Simulation summary

Calculations on a Zr-for-La substitution (ZrLa) in tetragonal CaLaCo4Ge4 (space group No. 123) (substituted fraction x = 1/4) with r2SCAN yield a density of states N(E) averaged over approximately EF ± 0.4 eV of 0.605 states/eV per atom.

With r2SCAN+D3(BJ), we obtain for a neutral Cl self-interstitial (Cl_i) in vacancy-ordered double perovskite rubidium hexachlorozirconate (36-site supercell, all Δμ = 0 relative to the elemental phases) (remark: doubtful: it includes the strain energy of another functional's geometry) a formation energy E_f of 1.03 eV.

Calculations on the (010) surface of NiV2S4 (space group C2/m) (6.3 Å film) with LDA yield a density of states N(E) averaged over approximately EF ± 0.2 eV of 0.817 states/eV per atom.

Calculations on an atomically thin sheet of monoclinic IrSnS4 (space group No. 12) (2-layer stack) with LDA yield a work function of 6.39 eV.